Calculations on Mg2CdHf3N6 (P31m) with AK13 yield a reciprocal of the direction-averaged inverse hole effective mass of 0.602 m_e.
Calculations on orthorhombic AgCa₂Pd₃Sb₄ (C222, no. 21) with r2SCAN meta-GGA yield a unit cell dimension a of 6.387 Å, a b of 6.396 Å and a length of lattice vector c of 11.30 Å.
Calculations on Cu4Hg2Sn2SeSTe6 (Cm) with r2SCAN meta-GGA yield a mean Se–neighbor distance (4 nearest neighbors) of 2.547 Å and a mean S–neighbor distance (4 nearest neighbors) of 2.442 Å.
With DFT (PBEsol), we obtain for monoclinic AuGaGeSe₄ (C2, no. 5) a reciprocal of the direction-averaged inverse hole effective mass of 0.161 m_e.
With MS0, we obtain for tetragonal CoFe₈ (I4/mmm, no. 139) a magnetization M of 2.22 Bohr magnetons per atom.
Calculations on a neutral Au-site vacancy (site 2 of 3) in monoclinic Au₅In (P2/m, no. 10) (36-atom cell, Au-rich growth conditions) with DFT-LDA (remark: doubtful: it includes the strain energy of another functional's geometry) yield an energy of formation of 1.14 eV.
With HSE06 hybrid DFT, we obtain for neutral S on the Se site (site 2 of 2) in a sheet of S₂Se₄Zr₃ (27-atom supercell, referenced to the pure elements) (remark: doubtful: it includes the strain energy of another functional's geometry) an energy of formation of -0.25 eV.
With HSE06+SOC, we obtain for a neutral native Sn interstitial in cubic Br₆Cs₂HgSn (Fm3̄m, no. 225) (supercell of 40 atoms) a highest spin moment of any atom of 0.393 μ_B and a maximum on-site orbital magnetic moment (absolute value) of 0.040 μ_B.
Calculations on orthorhombic Cd₂Ge₄MnRe₅ (Cmmm, no. 65) with r2SCAN meta-GGA (remark: not the ground state) yield a magnetization M of 0.30 Bohr magnetons per atom.
With LDA (VWN), we obtain for Sb substituting for Mo in tetragonal MoNTa (P4/nmm, no. 129) (with 25% antimony) a density of states N(E) averaged over approximately E_F ± 0.4 eV of 0.419 states/eV per atom.
Calculations on the rhombohedral S₃Sr₄ (101̄1) surface (R3̄m, no. 166) (3.6 Å thick film) with MS0 yield an E_vac − E_F of 2.70 eV.
With HSE06 hybrid DFT, we obtain for Au4Ag2Cd3 (C2/m) a density of states N(E) averaged over approximately E_F ± 0.4 eV of 0.246 states/eV per atom.
Calculations on the trigonal Al₂AsBP₂ (112̄0) surface (P3m1, no. 156) (3.7 Å thick film) with HSE06 hybrid DFT yield a calculated E_g (direct) of 2.417 eV.
With PET-OMat-S (machine-learned potential), we obtain for orthorhombic Ag₂GaInSr (Imm2, no. 44) a V/N of 24.3 Å3/atom.
Calculations on the tetragonal Cu₅ScY₄ (1 1 0) surface (P4/mmm, no. 123) (7.2 Å thick film) with r2SCAN meta-GGA yield an E_vac − E_F of 3.25 eV.
Calculations on a neutral Au interstitial in Y2Pt3AuAl4 (P-4m2) (30-atom cell) with HISS yield a density of states N(E) averaged over approximately E_F ± 0.4 eV of 0.385 states/eV per atom.
Calculations on the (110) surface of LaSc2Al3 (P4/mmm) (4.9 Å film) with HSE12s+SOC yield an E_vac − E_F of 3.11 eV.
With MACE-MPA-0 (machine-learned potential), we obtain for the tetragonal Co₄In₅Ni (1 1 0) surface (P4/mmm, no. 123) (8.7 Å thick film) a surface energy of 1.10 J/m^2.
Calculations on Cd substituting for Ag in tetragonal AgKSe (P4/nmm, no. 129) (substituted fraction x = 1/8) with SOGGA yield a calculated largest E_g near the Fermi energy of 0.296 eV and a calculated gap between the highest occupied and lowest unoccupied levels of 0.000 eV.
With DFT (PBEsol), we obtain for the rhombohedral CGePb₂ (112̄0) surface (R3m, no. 160) (4.0 Å thick film) a mean nearest-neighbour distance of 2.333 Å, a film thickness (nucleus to nucleus) of 3.281 Å and a minimum interatomic distance of 2.190 Å.
Calculations on Fe substituting for Co in tetragonal BCaCo₂P (I4mm, no. 107) (substituted fraction x = 1/10) with r2SCAN meta-GGA yield a unit cell dimension a of 3.611 Å, a length of lattice vector c of 10.30 Å, a mean dopant-site bond length (CN = 4) of 2.056 Å and a ΔV_atom/V_atom of 0.019 %.
With r²SCAN+rVV10, we obtain for a neutral Li-site vacancy in monoclinic F₅Li₂Mn (C2/c, no. 15) (supercell of 32 atoms) a calculated largest E_g near the Fermi energy of 1.033 eV and a calculated gap between the highest occupied and lowest unoccupied levels of 1.033 eV.
Calculations on Cr substituting for vanadium in cubic F₆HfV (Fm3̄m, no. 225) (substituted fraction x = 1/4) with r2SCAN meta-GGA yield a net μ_spin per cell of 13 μ_B and a highest spin moment of any atom of 3.432 μ_B.
With HSE06 hybrid DFT, we obtain for a sheet of Sn4Ge4Se5Te3 (Pm) (2 layers) (remark: doubtful: the cells may differ in a second way, such as a distortion that only some of them made, so their differences needn't come from the stated change) a calculated band gap E_g of 0.63 eV.
Calculations on Zr2Rh2In (P4/mbm) with PET-OMat-S (machine-learned potential) yield an elastic modulus C44 of 52.10 GPa, a Voigt-Reuss-Hill Poisson ratio ν_VRH of 0.351, an aggregate compressional wave velocity V_P of 4.791 km/s, a v_t (polycrystal) of 2.297 km/s and a Debye temperature (elastic) of 288.2 K.
Calculations on Ge substituting for C (next to 6 Ti) in trigonal CGaHfTi (P3̄m1, no. 164) (substituted fraction x = 1/8) with PET-MAD-S 1.6 (machine-learned potential) yield a substitutional energy of 3.02 eV.
With N12, we obtain for rhombohedral BaO₃Sr₃ (R3m, no. 160) a compression modulus of 41 GPa.
With DFT (PBEsol), we obtain for MnCo5Al4 (P4/mmm) a density of states N(E) averaged over approximately E_F ± 0.4 eV of 0.556 states/eV per atom, a spin polarisation near the Fermi level of 40.33 % and a highest spin moment of any atom of 2.638 μ_B.
Calculations on the cubic AlMgNbRu (1 1 0) surface (F4̄3m, no. 216) (17.7 Å thick film) with DFT (PBEsol) yield a surface energy of 2.04 J/m^2.
With r2SCAN meta-GGA, we obtain for a two-dimensional (2D) nanosheet of orthorhombic SeTeW (Pmmn, no. 59) (layer count 1) a valence band maximum below the vacuum level of 4.99 eV.
With HSE06 hybrid DFT, we obtain for tetragonal BaBiLi (P4/nmm, no. 129) a calculated E_g (direct) of 0.656 eV.
Calculations on orthorhombic CoNi₂RuSi₂ (Pmn2₁, no. 31) with vdW-DF-C09 (remark: doubtful) yield an enthalpy of mixing ΔH_mix from the Pnma end members CoNiSi and RuNiSi of 27.46 meV per atom.